DFT results

Crystal & Space group & Theory & Result \\
\hline
SrMgAg4Ga2 & R-3m & DFT-r2SCAN & shear modulus 18.6 GPa; Young's modulus (Y) 50.5 GPa; Poisson ratio 0.36; D_calc 6.90 g/cm3; bulk modulus B 54.5 GPa; Ranganathan–Ostoja-Starzewski anisotropy index 3.2 \\
Nb5Ir4Pt & P4/mmm & DFT-r2SCAN & average Bader volume of Nb 12.8 Å3; average Bader volume of Ir 18.9 Å3; average Bader volume of Pt 19.6 Å3 \\
LaRhSn5 & P4/mmm & DFT-r2SCAN & mean atomic volume 24.8 Å³ per atom \\
Sc2Zn3Ga4 & Cmce & DFT-r2SCAN & Fermi-level DOS projected onto Sc 3d orbitals (per eV per Sc atom) 0.77; Fermi-level DOS projected onto Zn 3d orbitals (per eV per Zn atom) 0.015; Fermi-level DOS projected onto Ga 4s orbitals (per eV per Ga atom) 0.046; Fermi-level DOS projected onto Ga 4p orbitals (per eV per Ga atom) 0.26 \\
Ba8In2P & C2/m, no. 12 & DFT-r2SCAN & shear modulus 5.2 GPa; Young's modulus (Y) 13.7 GPa; Poisson ratio 0.31; D_calc 3.82 g/cm3; bulk modulus B 11.6 GPa; Ranganathan–Ostoja-Starzewski anisotropy index 1.3 \\
Th2N2Se & P63/mmc, no. 194 & DFT-r2SCAN & valence-band separation Ev1 − Ev2 0.00 eV \\
La2NiTiO6 & P21/c & r²SCAN+U & net magnetization 0.00 Bohr magnetons per atom \\
FeTa2Se4 & C2/m, no. 12 & DFT-r2SCAN & elastic constant C44 72.1 GPa; elastic constant C55 42.5 GPa; elastic constant C66 28.9 GPa; elastic constant C15 -11.7 GPa; elastic constant C25 12.7 GPa; elastic constant C35 -4.2 GPa \\
Ge2W9O27 & Cm, no. 8 & r²SCAN+U & O 2p PDOS per atom integrated over occupied states 4.9; DOS-weighted average of E − EF over occupied O 2p states -5.27 eV \\
C20H16Br2CuN8S2 & P-1, no. 2 & r²SCAN+rVV10 & depth of the other spin channel's band edge below the valence band maximum 0.35 eV; E_CBM(opposite spin) − E_CBM 1.62 eV \\
Mg3Pd4 & R-3, no. 148 & DFT-r2SCAN & ε″ (interband, 3 eV) 7.7; ε″ (interband, 5 eV) 4.5 \\
CaRhZnGe2 & I-4m2, no. 119 & DFT-r2SCAN & ε″ (interband, 0.5 eV) 58; ε″ (interband, 0.75 eV) 38; ε″ (interband, 1 eV) 28; ε″ (interband, 1.25 eV) 13; ε″ (interband, 1.5 eV) 11; ε″ (interband, 2 eV) 8.6 \\
TbCo12B6 & R-3m & DFT-r2SCAN & Bader partial charge averaged over Tb sites 1.75 e; Bader partial charge averaged over Co sites 0.04 e; Bader partial charge averaged over B sites -0.38 e \\
C-type CrP3O9 & - & r²SCAN+U & depth of the other spin channel's band edge below the valence band maximum 1.00 eV; E_CBM(opposite spin) − E_CBM 0.89 eV \\
Fe2ScCl8 & Cm & r²SCAN+U+rVV10 & average Bader volume of Fe 12.2 Å3; average Bader volume of Sc 9.7 Å3; average Bader volume of Cl 31.2 Å3 \\
Ni4Sb3As & P-6m2 & DFT-r2SCAN & smallest nickel–nickel separation d_min 2.41 Å; closest Ni–As contact distance 2.53 Å; closest Ni–Sb contact distance 2.57 Å \\